First-principles data

crystal, system, method, remark, thermochemical threshold energy at 0 K [eV]
gas-phase dissociative ionization e⁻ + AlH(SiMe3) → AlH + SiMe3⁺ + 2 e⁻, -, r2SCAN-D4//ωB97X-D3(BJ), not checked against measurements, 7.98
the gas-phase dissociative ionization e⁻ + tfac → CH3C(O)CHCCF3⁺ (as loosely held pieces) + O + 2 e⁻, parent molecule: the neutral radical of the trifluoroacetylacetonato ligand, PBE0-D3(BJ)//ωB97X-D3(BJ), not checked against measurements, 13.37
gas-phase electron-impact dissociative ionization CH2BrI + e⁻ → Br⁺ + CH2I + 2e⁻, -, B2GP-PLYP-D3(BJ)//ωB97X-D3(BJ), this method's mean absolute error is over its lab check's limit, 14.36
electron-impact ion-pair formation from gas-phase RuOF2 giving RuF2⁺ and O⁻, -, B2GP-PLYP-D3(BJ)//ωB97X-D3(BJ), not checked against measurements, 13.46
the gas-phase ion-pair formation e⁻ + Ru(acac)2(CO)2 → Ru(acac)2(CO)⁻ + CO⁺ + e⁻, acac: acetylacetonato, B2GP-PLYP-D3(BJ)//ωB97X-D3(BJ), not checked against measurements, 14.64
gas-phase ion-pair formation e⁻ + RuMeCl → RuMe⁺ + Cl⁻ + e⁻, -, ωB97M-V//ωB97X-D3(BJ), not checked against measurements; a ground state's spin is unsure, 7.57
the gas-phase dissociative ionization e⁻ + GaH2(SiMe3) → GaH(SiMe3) + H⁺ + 2 e⁻, -, r2SCAN-D4//ωB97X-D3(BJ), not checked against measurements, 16.80
electron-impact ion-pair formation from gas-phase CFBr3 giving CFBr2⁺ and Br⁻, -, r2SCAN-D4//ωB97X-D3(BJ), not checked against measurements, 7.08
reaction RuF3(NH2)(g) + e⁻ → RuF3⁻(g) + NH2⁺(g) + e⁻, -, CCSD(T)//ωB97X-D3(BJ), not checked against measurements; a ground state's spin is unsure, 10.51
gas-phase dissociative ionization e⁻ + CoCp(N2) → Co(N2)⁺ + Cp + 2 e⁻, -, ωB97M-V//ωB97X-D3(BJ), not checked against measurements, 10.17
the gas-phase dissociative electron attachment e⁻ + InCl(NMe2)2 → InCl(NMe2)⁻ + NMe2, -, B2GP-PLYP-D3(BJ)//ωB97X-D3(BJ), not checked against measurements, -0.32
gas-phase dissociative ionization e⁻ + Ti(NMe2)3 → Ti(NMe2)2⁺ + NMe2 + 2 e⁻, -, r2SCAN-D4//ωB97X-D3(BJ), not checked against measurements, 9.18
CCl⁺ + Br + 2e⁻ channel in electron ionization of gaseous CClBr, -, B2GP-PLYP-D3(BJ)//ωB97X-D3(BJ), this method's mean absolute error is over its lab check's limit, 11.43
"process SO2I2(g) + e⁻ → SOI2⁺(g, rearranged) + O(g) + 2e⁻", -, PBE0-D3(BJ)//ωB97X-D3(BJ), not checked against measurements, 13.14
NiI⁻ formation by electron attachment to gas-phase NiOI with loss of a neutral oxygen atom, -, CCSD(T)//ωB97X-D3(BJ), not checked against measurements; a ground state's spin is unsure, 1.91
electron-impact ion-pair formation from gas-phase CHBr giving CBr⁺ and H⁻, -, B2GP-PLYP-D3(BJ)//ωB97X-D3(BJ), not checked against measurements; a ground state's spin is unsure, 11.53
gas-phase ion-pair formation e⁻ + ZnEt(NMe2) → Zn(NMe2)⁻ + C2H5⁺ + e⁻, -, r2SCAN-D4//ωB97X-D3(BJ), not checked against measurements, 9.66
the gas-phase dissociative electron attachment e⁻ + Mo(O)MeCl → MoMeCl + O⁻, -, B2GP-PLYP-D3(BJ)//ωB97X-D3(BJ), not checked against measurements, 5.50
gas-phase CF3⁺ formation via e⁻ + SiH2(CF3) → SiH2 + CF3⁺ + 2e⁻, -, ωB97M-V//ωB97X-D3(BJ), not checked against measurements, 11.47
the gas-phase dissociative ionization e⁻ + Se(iPr)Cl → SeCl + iPr⁺ + 2 e⁻, -, r2SCAN-D4//ωB97X-D3(BJ), not checked against measurements, 9.74
the gas-phase dissociative ionization e⁻ + Cu(NMe2) → Cu + NMe2⁺ + 2 e⁻, -, B2GP-PLYP-D3(BJ)//ωB97X-D3(BJ), "not checked against measurements; a ground state's spin is unsure; the ion is taken intact, though it has a lower isomer", 10.74
the gas-phase dissociative ionization e⁻ + FeF(CO)4 → FeF(CO)3 + CO⁺ + 2 e⁻, -, r2SCAN-D4//ωB97X-D3(BJ), not checked against measurements; a ground state's spin is unsure, 15.08
gas-phase dissociative electron attachment e⁻ + MgEt(OH) → Mg(OH)⁻ + C2H5, -, CCSD(T)//ωB97X-D3(BJ), not checked against measurements, 1.29
gas-phase dissociative electron attachment e⁻ + CH2(SiMe3)2 → (CH3)2SiCH2Si(CH3)3⁻ + CH3, parent molecule: bis(trimethylsilyl)methane, CCSD(T)//ωB97X-D3(BJ), not checked against measurements, 2.82